r²SCAN run on RhCo2YB2 (Cmmm) finished: Weiss temperature = 82 K
r²SCAN run on Zn5Au4Sc2 (Fmmm) finished: magnitude of the Au quadrupole coupling constant = 76.2 MHz, highest NQR transition frequency for Au = 38.8 MHz
r²SCAN+rVV10 run on Nb2CSe2 (P-3m1) finished: elastic stiffness C14 = -0.4 GPa
r²SCAN run on Au2Cu3Ni2 (C2/m) finished: magnitude of the Au quadrupole coupling constant = 39.3 MHz, highest NQR transition frequency for Au = 22.6 MHz
HSE06 with spin–orbit coupling run on PtPd2MgO6 (Cmmm) finished: undoped conductivity σ along lattice vector a divided by scattering time τ at 300 K = 0.0013 ×10¹⁸ per Ω m s, undoped conductivity σ along lattice vector a divided by scattering time τ at 600 K = 0.096 ×10¹⁸ per Ω m s, undoped conductivity σ along lattice vector a divided by scattering time τ at 900 K = 0.52 ×10¹⁸ per Ω m s, undoped electrical conductivity over relaxation time along the b axis at 300 K = 0.0016 ×10¹⁸ per Ω m s, undoped electrical conductivity over relaxation time along the b axis at 600 K = 0.078 ×10¹⁸ per Ω m s, undoped electrical conductivity over relaxation time along the b axis at 900 K = 0.38 ×10¹⁸ per Ω m s
DD-RSH-CAM run on BaTiO3 (Amm2), Cl on O's site, site 4e at 0.5 0.24 0.27 (remark: further charges may be stable; By its imaginary polar vibration the perfect crystal would distort at 0 K, and these numbers are for the undistorted form) finished: classical activation barrier to radiationless hole capture at a centre of charge 0 = 1.31 eV, PL peak position for radiative hole capture by the 0 charge state = 2.56 eV
r²SCAN with HSE06 band edges run on rhombohedral LN (R3c), niobium antisite on the lithium site, in the growth environment that most promotes this defect (remark: further charges may be stable) finished: E_f(q = +4, EF = E_VBM) = -14.69 eV, E_f(q = +3, EF = E_VBM) = -10.75 eV, E_f(q = +2, EF = E_VBM) = -6.76 eV
r²SCAN+rVV10 run on Th2IrBr2 (R-3m) finished: magnitude of the Ir quadrupole coupling constant = 375 MHz, highest NQR transition frequency for Ir = 188 MHz, EFG Vzz (Br) = -0.60 ×10²¹ V/m², magnitude of the Br quadrupole coupling constant = 4.46 MHz, highest NQR transition frequency for Br = 2.23 MHz